## cubic YNiSb(110) on a cubic iridium triarsenide (110) substrate
r²SCAN+rVV10 results
work per unit area to separate the interface into two free surfaces: 2.37 J/m^2
smallest cross-interface atomic separation: 2.29 Å
dipole potential step across the interface: -0.85 eV

## two-layer TaPtTe5 slab
r²SCAN+rVV10 results
remark: this method failed a lab check: work of separation
energy per unit area required to separate the layers: 0.317 J/m^2

## a-HfSiO4–crystalline HfTa interface, with 7 interfacial O atoms per nm²
r2SCAN results
remark: a learned potential made the glass; this method failed its lab check
EWF: 4.023 eV

## amorphous Tb2O3 on GaN
r²SCAN with hybrid band edges results
remark: a learned potential made the glass; this method failed a lab check: barrier for electrons; 4f levels left out
conduction-band offset ΔE_c (Tb2O3 relative to GaN): 0.916 eV

## amorphous SiO2/largely crystalline HfO2 with an oxide layer of 75% Ti and 25% Ge
r2SCAN results
remark: a learned potential made the glass
change in threshold voltage: -0.078 V
added thickness: 2.517 Å
energy per cation with respect to the bulk crystalline oxide: 0.253 eV

## interface between bismuth and zinc oxide (0001)
r2SCAN results
interface energy per unit area: 1.02 J/m^2

## hexagonal tungsten mononitride (0001) on an orthorhombic Y3Ge4(001) substrate
r²SCAN+rVV10 results
work per unit area to separate the interface into two free surfaces: 3.94 J/m^2
smallest cross-interface atomic separation: 2.49 Å
ΔΦ (WN relative to Y3Ge4): 1.18 eV

## a-SiO2–Ni3Ti interface
r2SCAN results
remark: a learned potential made the glass
EWF: 4.093 eV
Φ_m of the separated electrode: 4.129 eV
W_sep (unrelaxed): 1.255 J/m^2

## Fd-3m LaRu2(111) on P63/mmc LiO(0001)
r²SCAN+rVV10 results
remark: this method failed a lab check: work of separation
work per unit area to separate the interface into two free surfaces: 5.31 J/m^2

## Gd3Si5 on AlN(000-1)
r²SCAN with HSE06 band edges results
remark: this method failed its lab check; 4f levels left out
n-SBH: 2.43 eV
p-SBH: 3.18 eV

## hydrogen at an interfacial interstitial position in the Er3Si5(0001)/Si(111) contact, 1.3×10¹⁴ per cm²
r2SCAN results
remark: an idealized interface; this method failed its lab check
interstitial energy in the silicon interior with respect to the main interface site: 2.54 eV
interfacial interstitial energy relative to the main interface site: 0.00 eV
E_rel of an interstitial in the Er3Si5 interior vs. the main interface site: 0.64 eV

## hexagonal beryllium oxide (10-10) grown on hexagonal aluminum nitride (10-10)
r²SCAN+rVV10 with HSE06 band edges results
ΔE_v (BeO relative to AlN): -1.86 eV
ΔE_c (BeO relative to AlN): 2.09 eV

## I41/amd ScVO4(110) on Pmn21 Cu3AsS4(110)
r²SCAN+rVV10 with HSE06 band edges results
ΔE_v (ScVO4 relative to Cu3AsS4): -3.19 eV
ΔE_c (ScVO4 relative to Cu3AsS4): -0.02 eV

## trigonal platinum diselenide (0001) on a cubic zinc sulfide (111)A substrate
r²SCAN+rVV10 results
smallest cross-interface atomic separation: 2.70 Å
dipole potential step across the interface: -0.28 eV

## crystalline PtTa on amorphous HfSiO4 with 4.5 O/nm² between them
r2SCAN results
remark: a learned potential made the glass
Φ_m of the separated electrode: 5.498 eV
W_sep (unrelaxed): 1.585 J/m^2

## Ir(111) on Mo2N(101) (anti-anatase structure)
r²SCAN+rVV10 results
remark: this method failed its lab check
reversible work per unit area to separate the interface into two free surfaces: 4.01 J/m^2
work of adhesion (lesser of the work of separation and twice the metal surface energy): 4.01 J/m^2
equilibrium wetting angle θ_eq: 68 °

## orthorhombic tin sesquisulfide (001) grown on monoclinic arsenic trisulfide (010)
r²SCAN+rVV10 with HSE06 band edges results
ΔE_v (Sn2S3 relative to As2S3): 0.78 eV
ΔE_c (Sn2S3 relative to As2S3): -0.70 eV

## largely disordered Mo3Y on amorphous HfO2 with 7 O/nm² between them
r2SCAN results
remark: a learned potential made the glass
Φ_m of the separated electrode: 3.510 eV

## cubic cobalt(100) on a tetragonal copper aluminum diselenide (103) substrate
r²SCAN+rVV10 results
smallest cross-interface atomic separation: 2.35 Å
dipole potential step across the interface: -0.45 eV

## Pd(001) on TiSi2(111) (C54 structure)
r²SCAN+rVV10 results
interfacial separation: 0.27 Å

## interface between tungsten disilicide and N-terminated diamond(111)
r2SCAN results
interface energy per unit area: 5.53 J/m^2

## calcium(111) deposited on lanthanum scandate (100)
r²SCAN+rVV10 results
interfacial separation: 1.66 Å

## interface between palladium silicide and AlGaN2(0001)
r2SCAN results
interface energy per unit area: 1.87 J/m^2

## F-43m ZnTe(110) on P-4m2 AlInAs2(100) [zincblende (110)]
r²SCAN+rVV10 with HSE06 band edges results
remark: not checked against measurements
ΔE_v (ZnTe relative to AlInAs2): -0.03 eV
ΔE_c (ZnTe relative to AlInAs2): 0.60 eV

## cubic magnesium sulfide (100) on a 4H silicon carbide (11-20) substrate
r²SCAN+rVV10 results
work per unit area to separate the interface into two free surfaces: 2.06 J/m^2
smallest cross-interface atomic separation: 2.15 Å
dipole potential step across the interface: -2.07 eV

## tetragonal copper aluminum disulfide (110) grown on cubic potassium selenide (110)
r²SCAN+rVV10 with HSE06 band edges results
ΔE_v (CuAlS2 relative to K2Se): 0.83 eV
ΔE_c (CuAlS2 relative to K2Se): 1.01 eV

## I4/mmm In(001) on F-43m CdTe(100)
r²SCAN+rVV10 with HSE06 band edges results
remark: this method failed a lab check: a barrier's change between two metals on one substrate
n-SBH: 0.52 eV
p-SBH: 0.77 eV
experimental value: In on CdTe: Schottky barrier for electrons = 0.69 eV (300 K, n-type; average where reported values spread)

## trigonal discandium carbide (10-10) on a monoclinic gadolinium tantalate (001) substrate
r²SCAN+rVV10 results
remark: this method failed a lab check: work of separation
work per unit area to separate the interface into two free surfaces: 1.53 J/m^2

## interface between bismuth and SiGe(001)
r²SCAN with HSE06 band edges results
n-SBH: 0.57 eV
p-SBH: 0.46 eV

## rhombohedral aluminum fluoride (11-20) grown on monoclinic Bi2Se3O10(110)
r²SCAN+rVV10 with HSE06 band edges results
ΔE_v (AlF3 relative to Bi2Se3O10): -3.47 eV

## tetragonal cobalt distannide (110) on top of orthorhombic molybdenum trioxide (100)
r²SCAN+rVV10 with HSE06 band edges results
remark: this method failed a lab check: a barrier's change between two metals on one substrate
n-SBH: 0.26 eV
p-SBH: 2.94 eV

## hexagonal niobium disilicide (10-10) on a cubic cadmium telluride (110) substrate
r²SCAN+rVV10 results
remark: this method failed a lab check: work of separation
work per unit area to separate the interface into two free surfaces: 1.36 J/m^2